Computed values

[r2SCAN+rVV10] C14H26N2O8 (space group C2): mean Bader basin volume (C) = 7.8 Å³, mean Bader basin volume (H) = 5.0 Å³, mean Bader basin volume (O) = 16.3 Å³, mean Bader basin volume (N) = 12.2 Å³
[r²SCAN] Sr2Ag4GaAl3 (space group P-4m2): mean Bader basin volume (Sr) = 19.6 Å³, mean Bader basin volume (Ag) = 28.4 Å³, mean Bader basin volume (Ga) = 20.9 Å³, mean Bader basin volume (Al) = 15.5 Å³
[r2SCAN+U] monoclinic titanium vanadium oxide (TiV3O9) (space group Cc): mean Bader basin volume (Ti) = 6.8 Å³, mean Bader basin volume (V) = 8.1 Å³, mean Bader basin volume (O) = 17.5 Å³
[r²SCAN] cubic Sc-Ni-Rh-Zn compound ScNiRhZn (space group F-43m): mean Bader basin volume (Sc) = 9.6 Å³, mean Bader basin volume (Ni) = 14.7 Å³, mean Bader basin volume (Rh) = 19.4 Å³, mean Bader basin volume (Zn) = 12.7 Å³
[r²SCAN] orthorhombic Ca-Ag-Ga compound Ca2AgGa5 (space group Cmcm): mean Bader basin volume (Ca) = 14.4 Å³, mean Bader basin volume (Ag) = 29.2 Å³, mean Bader basin volume (Ga) = 21.2 Å³
[r²SCAN] hexagonal Nb-Pt-Cu compound NbPtCu (space group P-6m2): mean Bader basin volume (Nb) = 13.2 Å³, mean Bader basin volume (Pt) = 18.9 Å³, mean Bader basin volume (Cu) = 12.3 Å³
[r²SCAN] SrPd4Pt2 (space group I4/mmm): mean Bader basin volume (Sr) = 16.0 Å³, mean Bader basin volume (Pd) = 17.3 Å³, mean Bader basin volume (Pt) = 18.5 Å³
[r2SCAN+rVV10] orthorhombic ordered Hg0.5Zn0.5Se (space group Pmn21): mean Bader basin volume (Hg) = 26.0 Å³, mean Bader basin volume (Zn) = 15.0 Å³, mean Bader basin volume (Se) = 30.4 Å³
[r²SCAN] Na2IrH5 (space group Pnma): mean Bader basin volume (Na) = 9.2 Å³, mean Bader basin volume (Ir) = 20.8 Å³, mean Bader basin volume (H) = 8.4 Å³
[r²SCAN] monoclinic gadolinium sulfide (GdS2) (space group P21/c): mean Bader basin volume (Gd) = 16.0 Å³, mean Bader basin volume (S) = 23.1 Å³
[r²SCAN] tetragonal Mg-Rh-Pd compound Mg2RhPd (space group P4/mmm): mean Bader basin volume (Mg) = 5.3 Å³, mean Bader basin volume (Rh) = 25.6 Å³, mean Bader basin volume (Pd) = 24.3 Å³
[r²SCAN] tetragonal yttrium cobalt platinum germanide (Y2CoPt3Ge4) (space group P-4m2): mean Bader basin volume (Y) = 15.5 Å³, mean Bader basin volume (Co) = 14.2 Å³, mean Bader basin volume (Pt) = 23.5 Å³, mean Bader basin volume (Ge) = 15.9 Å³